Simulation summary

r²SCAN+U predicts that SrMn2F6 (C2/m) has a bulk over shear modulus of 2.86, a longitudinal sound speed of 4.56 km/s, a transverse sound speed of 2.22 km/s, a mean sound speed of 2.50 km/s, a Debye temperature of 296 K and a minimum lattice thermal conductivity of 0.80 W/(m K).
As measured, YFeO3 (Pnma) has a longitudinal speed of sound of 6.9 km/s (single crystal) and a transverse speed of sound of 4.1 km/s (single crystal, 298 K). r²SCAN+U gives h-yttrium orthoferrite (P63/mmc) a bulk over shear modulus of 2.38, a longitudinal sound speed of 7.33 km/s, a transverse sound speed of 3.80 km/s, a mean sound speed of 4.26 km/s, a Debye temperature of 544 K and a minimum lattice thermal conductivity of 1.5 W/(m K).
r2SCAN predicts that Sc4C2SeS (P-6m2) has a bulk over shear modulus of 1.38, a longitudinal sound speed of 7.83 km/s, a transverse sound speed of 4.76 km/s, a mean sound speed of 5.26 km/s, a Debye temperature of 623 K and a minimum lattice thermal conductivity of 1.5 W/(m K).
r2SCAN predicts that VCr4Al (P4/mmm) (remark: metallic, and in good metals electrons carry most of the heat) has a bulk over shear modulus of 1.21, a longitudinal sound speed of 6.38 km/s, a transverse sound speed of 4.00 km/s, a mean sound speed of 4.40 km/s, a Debye temperature of 553 K and a minimum lattice thermal conductivity of 1.4 W/(m K).
r²SCAN+rVV10 gives C14H9CuN6S (P-1) a bulk over shear modulus of 2.47, a longitudinal sound speed of 3.86 km/s, a transverse sound speed of 1.98 km/s, a mean sound speed of 2.22 km/s, a Debye temperature of 302 K and a minimum lattice thermal conductivity of 0.91 W/(m K).
r2SCAN predicts that Ca5Cu2Sn5 (Immm) (remark: metallic, and in good metals electrons carry most of the heat) has a bulk over shear modulus of 1.68, a longitudinal sound speed of 4.22 km/s, a transverse sound speed of 2.43 km/s, a mean sound speed of 2.69 km/s, a Debye temperature of 272 K and a minimum lattice thermal conductivity of 0.58 W/(m K).
When ZnF2 (P42/mnm) is measured, the longitudinal speed of sound is 5.643 km/s (rutile, 296 K, isotropic Hill average from single-crystal elastic constants, ultrasonic pulse), the transverse speed of sound is 2.818 km/s (rutile, 298 K, Hill average of single-crystal constants, ultrasonic pulse) and the Debye temperature is 294 K (rutile, from Moessbauer effect, Zn-67 Moessbauer). r2SCAN predicts that rutile zinc difluoride (P42/mnm) has a bulk over shear modulus of 3.12, a longitudinal sound speed of 5.80 km/s, a transverse sound speed of 2.75 km/s, a mean sound speed of 3.09 km/s, a Debye temperature of 408 K and a minimum lattice thermal conductivity of 1.2 W/(m K).
r2SCAN predicts that Sr8AgGa2 (C2/m) (remark: metallic, and in good metals electrons carry most of the heat) has a bulk over shear modulus of 1.74, a longitudinal sound speed of 2.97 km/s, a transverse sound speed of 1.69 km/s, a mean sound speed of 1.88 km/s, a Debye temperature of 166 K and a minimum lattice thermal conductivity of 0.31 W/(m K).
r2SCAN predicts that CuCoSe4 (P21/c) (remark: metallic, and in good metals electrons carry most of the heat) has a bulk over shear modulus of 1.89, a longitudinal sound speed of 4.56 km/s, a transverse sound speed of 2.54 km/s, a mean sound speed of 2.83 km/s, a Debye temperature of 322 K and a minimum lattice thermal conductivity of 0.78 W/(m K).
r2SCAN predicts that Sr2Pt4GaAl3 (P-4m2) (remark: metallic, and in good metals electrons carry most of the heat) has a bulk over shear modulus of 5.19, a longitudinal sound speed of 3.77 km/s, a transverse sound speed of 1.48 km/s, a mean sound speed of 1.67 km/s, a Debye temperature of 184 K and a minimum lattice thermal conductivity of 0.51 W/(m K).
r2SCAN gives Au2InSn (Pmmn) (remark: metallic, and in good metals electrons carry most of the heat) a bulk over shear modulus of 3.80, a longitudinal sound speed of 3.20 km/s, a transverse sound speed of 1.41 km/s, a mean sound speed of 1.59 km/s, a Debye temperature of 168 K and a minimum lattice thermal conductivity of 0.42 W/(m K).
r2SCAN predicts that Ti2Cr2C3 (C2/m) (remark: metallic, and in good metals electrons carry most of the heat) has a bulk over shear modulus of 1.44, a longitudinal sound speed of 8.45 km/s, a transverse sound speed of 5.07 km/s, a mean sound speed of 5.61 km/s, a Debye temperature of 763 K and a minimum lattice thermal conductivity of 2.2 W/(m K).
r2SCAN predicts that K2Bi(IO3)5 (Aem2) has a bulk over shear modulus of 1.80, a longitudinal sound speed of 3.37 km/s, a transverse sound speed of 1.90 km/s, a mean sound speed of 2.12 km/s, a Debye temperature of 245 K and a minimum lattice thermal conductivity of 0.60 W/(m K).
r2SCAN gives BaAg2Zn2 (I4/mmm) (remark: metallic, and in good metals electrons carry most of the heat) a bulk over shear modulus of 3.41, a longitudinal sound speed of 3.19 km/s, a transverse sound speed of 1.47 km/s, a mean sound speed of 1.65 km/s, a Debye temperature of 172 K and a minimum lattice thermal conductivity of 0.42 W/(m K).
r2SCAN predicts that Mg4Au3Ga (P4/mmm) (remark: metallic, and in good metals electrons carry most of the heat) has a bulk over shear modulus of 2.81, a longitudinal sound speed of 3.63 km/s, a transverse sound speed of 1.78 km/s, a mean sound speed of 2.00 km/s, a Debye temperature of 228 K and a minimum lattice thermal conductivity of 0.59 W/(m K).
r2SCAN predicts that Ta3Sb(PO4)6 (R3) has a bulk over shear modulus of 1.78, a longitudinal sound speed of 4.84 km/s, a transverse sound speed of 2.74 km/s, a mean sound speed of 3.05 km/s, a Debye temperature of 373 K and a minimum lattice thermal conductivity of 0.97 W/(m K).